{"formula": "AuLuGe", "sg": "P63mc, no. 186", "xc": "PW91", "remark": "doubtful", "DOS within ~0.2 eV of E_F [states/eV per atom]": 0.139}
{"formula": "ZrAl2BaO6", "sg": "I-42m, no. 121", "xc": "HSE06@PBE", "computed direct band gap [eV]": 4.750}
{"formula": "Ta3VSe10", "sg": "Cm", "case": "-1% biaxial strain in the (001) plane", "xc": "DFT-PBEsol", "DOS within ~0.4 eV of E_F [states/eV per atom]": 0.533, "strain energy [meV/atom]": 1.297, "average in-plane normal stress (+ tensile, − compressive) [GPa]": -0.651}
{"formula": "Hf2PbCaO6", "sg": "Pmm2, no. 25", "xc": "HSE06@PBE", "computed band gap E_g [eV]": 4.69}
{"formula": "Mo4S6SeTe", "sg": "P3m1", "xc": "hybrid DFT (HSE06)", "computed direct band gap [eV]": 1.342}
{"formula": "SrPbZr2O6", "sg": "I4mm", "case": "on the lattice of SrPbTi2O6", "xc": "DFT-PBE", "mean nearest-neighbour (NN) spacing [Å]": 2.087, "average Zr-site bond length (5 nearest neighbors) [Å]": 1.986}
{"formula": "Zr2NbSr3O9", "sg": "P4/mmm, no. 123", "xc": "DFT-PBEsol", "remark": "doubtful", "DOS within ~0.4 eV of E_F [states/eV per atom]": 0.148}
{"formula": "PbLa3", "sg": "Pm-3m, no. 221", "xc": "PBE+D3(BJ)", "Poisson's ratio (Hill)": 0.268, "polycrystalline P-wave velocity [km s⁻¹]": 3.061, "v_t (polycrystal) [km s⁻¹]": 1.723, "Debye temperature from elastic wave velocities [K]": 181.1}
{"formula": "AgYOS", "sg": "I-4m2, no. 119", "case": "external pressure of 2 GPa", "xc": "PET-MAD-S 1.6 (machine-learned potential)", "remark": "without LO-TO splitting", "highest-frequency Γ mode without LO–TO splitting [cm^-1]": 411}
{"formula": "AuAgK4P2", "sg": "C2/m, no. 12", "case": "ordered, space group C2/m, 33% unlike pairs", "xc": "r2SCANh", "remark": "doubtful: it includes the strain energy of another functional's geometry", "total energy with respect to the C2/m configuration with 100% unlike-atom pairs [meV/atom]": -5.374}
{"formula": "Al3BN4", "sg": "Cm, no. 8", "xc": "HSE06@PBE", "computed direct band gap [eV]": 5.154}
{"formula": "Mg5ZnO6", "sg": "Cmmm", "case": "at 5 GPa", "xc": "DFT-PBEsol", "computed band gap E_g [eV]": 2.89}